Simulation summary

Q: What does DFT (PBEsol) give for Ba2Pb4TiO8 (I4/mmm)?
A: The V/N is 18.0 Å^3/atom.